Within PET-OMat-S (machine-learned potential), Na3NbSe4 (I-43m) is found to have an energy of formation of -0.96 eV/atom.
Cd3Zn3S2Te4 (Cm) was studied in PBEsol (remark: doubtful: the gap is so narrow that the bands may be crossed or inverted), where its computed band gap equals 0.12 eV.
InAlS3 (R3m) was studied in LDA, where its volume equals 21.0 Å³/atom.
Within LDA, Sn2Si2CGe3 (Amm2) (remark: without LO-TO splitting) is found to have a top optical phonon of 525 cm-1.
Within r2SCAN+D3(BJ), NaRbK2OI2 (I4mm) is found to have a volume of 33.2 Å³/atom.
BaSrTe2 (R-3m) ([11-20] axis strained uniaxially by -1.5%) was studied in MACE-MPA-0 (machine-learned potential), where its energy relative to the unstrained cell equals 1.221 meV/atom and its uniaxial stress, positive in tension equals -0.639 GPa.
Within PBEsol, BaMgZnGa2 (I-4m2) ([110] axis strained uniaxially by +1%) is found to have a density of states within about 0.2 eV of the Fermi level of 0.456 states/eV per atom, an energy relative to the unstrained cell of 0.512 meV/atom and a uniaxial stress, positive in tension of 0.652 GPa.
Within r²SCAN, CsCuS (Cmcm) ([010] axis strained uniaxially by +2.4%) (remark: without LO-TO splitting) is found to have a top optical phonon of 418 cm-1.
Within rVV10, SnZnSeTe (Pmn2_1) is found to have a shear modulus (Hill average) of 11.21 GPa, a Young's modulus (Hill average) of 28.60 GPa and a Poisson's ratio (Hill average) of 0.276.
Within B1WC, AgIn2AsS2 (I-4m2) (at a pressure of 1 GPa) is found to have a computed smallest direct gap of 0.803 eV.
Within HSE06, Li2GaScO4 (P2/m) (remark: without LO-TO splitting) is found to have a top optical phonon of 612 cm-1.
Within PBEsol, Na2BaPtO4 (I-4m2) is found to have a density of states within about 0.2 eV of the Fermi level of 1.252 states/eV per atom, a shear modulus (Hill average) of 32.26 GPa, a Young's modulus (Hill average) of 83.28 GPa, an elastic constant C11 of 147.5 GPa, an elastic constant C12 of 63.68 GPa and an elastic constant C13 of 32.40 GPa.
Within r²SCAN, niobium monoxide (Pm-3m) is found to have a density of states within about 0.2 eV of the Fermi level of 0.333 states/eV per atom, a Drude plasma energy (mean over directions) of 5.398 eV and a resistivity times mean free path, ρλ (mean over directions) of 11.05 10⁻¹⁶ Ω m².
Within r²SCAN, LaAgSn (F-43m) is found to have a volume of 28.3 Å³/atom.
Pb4ZnS3Se2 (I4mm) was studied in r²SCAN, where its energy of formation equals -0.62 eV/atom.
Within PBEsol, CrB (Cmcm) (+2.4% shear strain between [100] and [010]) is found to have a density of states within about 0.2 eV of the Fermi level of 0.664 states/eV per atom, a mean Fermi velocity of 3.429 10⁵ m/s, an energy relative to the unstrained cell of 3.443 meV/atom and a shear stress of 5.649 GPa.